First-principles data

| crystal | space group | case | method | result |
|---|---|---|---|---|
| marcasite-type RuSb2 | - | (001) biaxial strain, ε = -2% | PET-OMat-S+D3(BJ) (machine-learned potential) | strain energy per atom 19.86 meV atom⁻¹; direction-averaged in-plane stress σip (positive for tension) -7.859 GPa |
| Fe2CoNi | R-3m | - | MEAM (force field) | Voigt–Reuss–Hill shear modulus 70.18 GPa; Young's modulus E in the Hill approximation 187.8 GPa; elastic stiffness coefficient c11 300.0 GPa; elastic stiffness coefficient c12 143.0 GPa; elastic stiffness coefficient c13 129.3 GPa; elastic stiffness coefficient c33 338.4 GPa |